cubic purple gold (AuAl2) (Fm-3m, cubic), Au-site Mg by r²SCAN (remark: not checked against measurements) => dissolution energy of Mg with elemental bulk Mg and Au as reference states 3.16 eV
one excess Pb atom in hydrogenated a-SiN at 20 at.% H, charge state q = +4, electron chemical potential at midgap, average over the cells' most stable sites by PBEsol on r²SCAN geometries (remark: not checked against measurements; the glass is a bond-switching model; the guest binds to a flaw of the glass in some cells) => solution energy relative to bulk Pb 6.73 eV, solution energy referenced to the isolated Pb atom 3.38 eV
orthorhombic iridium monosilicide (IrSi) (Pnma, orthorhombic), Re interstitial by r²SCAN (remark: not checked against measurements) => solution energy of Re relative to bulk Re 2.99 eV
cubic rhodium aluminide (RhAl) (Pm-3m, cubic), I at a vacancy trap on the Rh sublattice, I adjacent to 8 Al and 6 Rh, including the cost of creating the vacancy, HI as I source with H2 as by-product, elemental reservoir for the removed Rh by PBEsol on rescaled r²SCAN geometries (remark: not checked against measurements) => solution energy without ZPE correction 7.08 eV, solution energy including r2SCAN zero-point energy 7.10 eV
hexagonal titanium diboride (TiB2) (P6/mmm, hexagonal), B-site Au by PBEsol on r²SCAN geometries (remark: not checked against measurements; may not be converged with the cell's size) => dissolution energy of Au with elemental bulk Au and B as reference states 6.84 eV
an extra Pt atom in amorphous Si2N2O, charge +1, Fermi level at mid-gap, mean over cells' lowest sites by DD-PBE0 on r²SCAN geometries (remark: not checked against measurements; a learned potential made the glass; the guest binds to a flaw of the glass in some cells) => solution energy referenced to the isolated Pt atom -1.97 eV
cubic tungsten (W) (Pm-3n, cubic), substitutional Ag dopant, energetically preferred site among the inequivalent ones by optB86b-vdW on r²SCAN geometries (remark: not checked against measurements) => solution energy of Ag relative to bulk Ag 2.04 eV
single interstitial Ge atom in a-Ti37Al27C36, geometry-optimized from the largest cavities, site average by PBEsol on r²SCAN geometries (remark: not checked against measurements; a learned potential made the glass; an estimate, as the glass settled further at some sites) => solution energy relative to bulk Ge 0.33 eV